DFT results

Calculations on an N atom (bonded to 3 Si at 1.69 to 1.79 Å; 4.5 Å from the defect's centre; 0.7 Å into the amorphous Si2N2O from the interface) at an N vacancy (charge -1; 3.2 Å into the amorphous Si2N2O from the interface) in a stack of Si2N2O/Si(001) interface with PBEsol ΔSCF on HSE06 geometries (remark: atoms' shifts narrowly missed their lab check; one small model of the interface) yield a N 1s chemical shift from the average binding energy in the bulk-like region of the amorphous Si2N2O in the absence of the defect of -0.59 eV, a N 1s binding energy shift due to initial-state effects, relative to the line averaged over the interior of the amorphous Si2N2O before the defect is introduced of -0.27 eV and a final-state contribution to the N 1s core-level shift relative to the mean line inside defect-free amorphous Si2N2O of -0.32 eV.
With r2SCAN ΔSCF on HSE06 geometries, we obtain for an N atom (bonded to 4 Ga at 1.93 to 1.97 Å; 4.2 Å from the defect's centre; 1.6 Å into the GaN from the interface at the Ga face (0001) of GaN) at an N vacancy with added H (charge 0; 0.9 Å into the GaN from the interface at the Ga face (0001) of GaN) in a stack of epitaxial Al0.25Ga0.75N on GaN(0001) with no misfit strain relaxation (remark: atoms' shifts narrowly missed their lab check; one small model of the interface; the alloy is an ordered stand-in) a N 1s binding energy shift with respect to the same atom without the defect of -0.24 eV.
With PBEsol ΔSCF on r2SCAN+rVV10 geometries, we obtain for an N atom (bonded to 2 C and Ge; N-C 1.47 to 1.48 Å, N-Ge 1.89 Å) of intact adsorbed Ge(NMe2)4 on bare Cu(111) (coverage 1.14 per nm²) (remark: not checked against measurements; the hole is probably overscreened in this small cell) a core-level N 1s binding-energy shift (relative to N bonded to 2 C and Ge in gaseous Ge(NMe2)4, after adding the adsorbate-free surface's work function) of 0.48 eV.
Calculations on Mg on In's site next to N on P's site in zinc-blende InP in F-43m (charge -1, atom: N with 1 Mg at 2.10 Å and 3 In at 2.23 Å, part of the defect) with HSE06 ΔSCF on r2SCAN geometries (remark: such values missed their lab check; one k-point can split like atoms by about 0.3 eV) yield a N 1s core-level binding energy shift relative to substitutional N on the P site in charge state 0 of -0.58 eV.